Computed values

Task: estimate the DFT-r2SCAN result for the (10-11) surface of KAl(SO4)2 [P-3m1] (remark: perhaps lowered by a distortion).
Answer: surface energy 0.43 J/m2

Q: What does r²SCAN+rVV10 give for the BiOS (310) surface [Cmce, orthorhombic]?
A: The surface energy is 0.55 J/m2.

Q: What does DFT-r2SCAN give for the RuIr₂ (0001) surface [P3̄m1, trigonal]?
A: The surface energy is 2.23 J/m2.

Q: What does DFT-r2SCAN give for the NbIr₂ (118) surface [I4₁/amd, tetragonal]?
A: The surface energy is 2.75 J/m2.

Q: What does r²SCAN+rVV10 give for the (211) surface of MgBeSn2P4 [I-4]?
A: The surface energy is 1.02 J/m2.

Task: estimate the DFT-r2SCAN result for the PbTi₂SnO₆ (001) surface [P4mm, tetragonal].
Answer: surface energy 0.51 J/m2

Task: estimate the r²SCAN+rVV10 result for the Au₂TlSb₂ (201̄) surface [C2/m, monoclinic].
Answer: surface energy 0.43 J/m2

Q: What does DFT-r2SCAN give for the MnFeGa (101̄1) surface [P6₃/mmc, hexagonal]?
A: The surface energy is 1.81 J/m2.

Q: What does r²SCAN+rVV10 give for the La₂GdO₃ (0001) surface [P3̄m1, trigonal]?
A: The surface energy is 1.25 J/m2.

Q: What does r²SCAN+rVV10 give for the La₅Pb₄ (101) surface [Pnma, orthorhombic]?
A: The surface energy is 0.97 J/m2.

Q: What does DFT-r2SCAN give for the (221) surface of Zr3In2N [P4132]?
A: The surface energy is 1.44 J/m2.

Q: What does DFT-r2SCAN give for the pyrochlore Gd₂Mo₂O₇ (110) surface?
A: The surface energy is 1.38 J/m2.

Task: estimate the DFT-r2SCAN result for the Ta₂NiSi₂ (001) surface [C2/m, monoclinic] (non-spin-polarized).
Answer: surface energy 2.41 J/m2

Task: estimate the r²SCAN+rVV10 result for the Fe₉Co₇ (100) surface [Pm3̄m, cubic].
Answer: surface energy 3.34 J/m2

Q: What does DFT-r2SCAN give for the (100) surface of TbPt2CuGa2 [Cmmm]?
A: The surface energy is 1.37 J/m2.

Q: What does r²SCAN+rVV10 give for the chalcopyrite MgSnP₂ (100) surface?
A: The surface energy is 0.98 J/m2.

Task: estimate the DFT-r2SCAN result for the VFeAs₂ (001) surface [Pbcn, orthorhombic].
Answer: surface energy 1.18 J/m2

Task: estimate the r²SCAN+rVV10 result for the HgCd₃S₄ (100) surface [P4̄3m, cubic].
Answer: surface energy 0.53 J/m2

Q: What does r²SCAN+U give for the (112) face of popovite (Cu₅O₂(AsO₄)₂) (remark: may be polar)?
A: The surface energy is 0.57 J/m2.

Task: estimate the r²SCAN+rVV10 result for the (211) surface of Mo7SeF48 [Im-3m].
Answer: surface energy 1.07 J/m2

Task: estimate the DFT-r2SCAN result for the BaCdGeTe₄ (311) surface [Ama2, orthorhombic].
Answer: surface energy 0.33 J/m2

Task: estimate the r²SCAN+rVV10 result for the MnGe₂Te₄ (0001) surface [R3̄m, rhombohedral].
Answer: surface energy 0.17 J/m2

Q: What does DFT-r2SCAN give for the Mg₄PdAl₃Cr₄S₁₆ (001) surface [P2/m, monoclinic]?
A: The surface energy is 0.74 J/m2.

Task: estimate the DFT-r2SCAN result for the skutterudite PrRu₄As₁₂ (110) surface.
Answer: surface energy 1.27 J/m2

Task: estimate the r²SCAN+rVV10 result for the HgSnS₃ (001) surface [P2₁/m, monoclinic].
Answer: surface energy 0.20 J/m2

Task: estimate the DFT-r2SCAN result for the ZnPdP₂O₇ (001) surface [Imma, orthorhombic].
Answer: surface energy 0.79 J/m2

Q: What does r²SCAN+rVV10 give for the C₄P₂F₁₂ (012̄) surface [P1̄, triclinic]?
A: The surface energy is 0.11 J/m2.

Task: estimate the DFT-r2SCAN result for the Zn₂HfO₄ (110) surface [P4₁22, tetragonal].
Answer: surface energy 1.16 J/m2

Q: What does r²SCAN+rVV10 give for the (120) surface of AgCuIn2Te2Se2 [C2]?
A: The surface energy is 0.47 J/m2.

Q: What does DFT-r2SCAN give for the La₁₇LuSc₆O₃₆ (102̄) surface [P1, triclinic]?
A: The surface energy is 1.13 J/m2.

Task: estimate the DFT-r2SCAN result for the Gd₃Ni₇B₂ (101̄2) surface [P6₃/mmc, hexagonal].
Answer: surface energy 1.77 J/m2

Task: estimate the DFT-r2SCAN result for the (20-21) surface of CaLa3AlS7 [P63].
Answer: surface energy 0.68 J/m2